r2SCAN + one-dimensional multiphonon theory with HSE06 coupling run on zinc-blende InP (F-43m), Ag on In's site, net spin 1 μB at charge -1 and 0 μB at charge -2 (remark: from an extrapolated curve; other routes probably dominate; such values missed their lab check badly, and real capture can be far faster) finished: σ_p(T = 300 K) for direct multiphonon capture of a hole at a defect of charge -2 = 4.4e-19 cm²
binary-encounter-Bethe (BEB) theory on G0W0 levels//ωB97X-D3(BJ) run on gaseous Ir(PF3)2, name: bis(trifluorophosphine)iridium (remark: not checked against measurements) finished: electron-impact total ionization cross section (TICS) at 50 eV = 16.8 Å², electron-impact total ionization cross section (TICS) at 70 eV = 18.6 Å², electron-impact total ionization cross section (TICS) at 100 eV = 19.1 Å², electron-impact total ionization cross section (TICS) at 200 eV = 16.5 Å², electron-impact total ionization cross section (TICS) at 500 eV = 10.5 Å², electron-impact total ionization cross section (TICS) at 1000 eV = 6.57 Å²
RPBE ΔSCF on r2SCAN+rVV10 geometries run on Ru(0001) surface with a 1/4 ML p(2×2) oxygen adlayer in hcp hollow sites, C atom (in C8H20N2Si; bonded to 3 H and C; one of 4 alike) of reacted SiH2(NEt2)2 (split into C8H20N2Si (on O and Ru) and 2 × H (on Ru)), surface coverage 0.57 nm⁻² (remark: not checked against measurements; other products may be lower) finished: core-level C 1s binding-energy shift (relative to C bonded to 3 H and C in gaseous SiH2(NEt2)2, after adding the adsorbate-free surface's work function) = -0.27 eV
DD-PBE0 on r2SCAN+rVV10 geometries run on perovskite CaTiO3 with 6 Nd for Ca and 6 Al for Ti in 8 formula units, one quasi-random cell, stress-free, space group Pm (remark: not checked against measurements; 4f levels left out) finished: theoretical band gap = 4.83 eV